Simulation summary

With DFT (r2SCAN), we obtain for Ca6Ag2Al intermetallic (Fmmm) a formation energy per atom of -0.19 eV per atom.
Calculations on Cs2BaPb2Se4 (C2/m) with r2SCAN+rVV10 yield a formation energy per atom of -1.28 eV per atom.